Simulation summary

Q: What does HSE06 give for NbRuRhGa [F-43m, cubic]?
A: The mean atomic volume is 14.6 Å3/atom.

Q: What does r2SCAN+D3(BJ)-ATM give for Sr2Ca2Zn2Bi3As [Cm, monoclinic]?
A: The formation enthalpy is -0.93 eV/atom.

Q: What does r²SCAN give for Sc3In2GaN6 [P-3m1, trigonal]?
A: The formation enthalpy is -1.06 eV/atom.

Q: What does rVV10 give for Al4TeSeS2 [R3m] (remark: without LO-TO splitting)?
A: The maximum zone-center phonon frequency (no LO-TO splitting) is 446 cm^-1.

Task: estimate the HSE06 result for Hg2Zn3S2Se3 [R3m, rhombohedral].
Answer: calculated band gap 0.87 eV

Q: What does PBEsol give for In3BiPt [Cm, monoclinic]?
A: The mean atomic volume is 26.1 Å3/atom.

Task: estimate the LDA result for RbScTeSe [P1, triclinic].
Answer: hole eff. mass (directional harmonic avg.) 0.336 m0

Q: What does PBEsol give for BeZnSi2Sb4 [I-4, tetragonal]?
A: The Debye temperature from elastic wave velocities is 302.2 K.

Q: What does r²SCAN give for Ca2Pd4SiGeP2 [Amm2, orthorhombic]?
A: The mean atomic volume is 17.3 Å3/atom.

Task: estimate the HSE06 result for Ga2Sb [P63/mmc, hexagonal].
Answer: mean atomic volume 21.8 Å3/atom

Task: estimate the PBEsol result for Ga3AlPBi3 [Amm2, orthorhombic].
Answer: mean atomic volume 28.7 Å3/atom

Q: What does HSE06 give for Cd5Hg2S6Se [Imm2, orthorhombic] (+2% [100] uniaxial strain)?
A: The mean atomic volume is 26.2 Å3/atom.

Q: What does HSE06+BSE give for BaSr2MgSi2O8 [P-3m1, trigonal] (keeping the BaCa2MgSi2O8 lattice)?
A: The BSE refractive index at 589 nm is 1.889.

Task: estimate the r2SCAN+rVV10 result for Y3PtNi2 [P4/mmm].
Answer: calculated band gap 0.00 eV

Q: What does GAM give for SrInO6I [P312]?
A: The ε(0) is 9.2.

Q: What does HSE06 give for HfAuAl [P63/mmc, hexagonal] (keeping the NbAuAl lattice)?
A: The calculated band gap is 0.00 eV.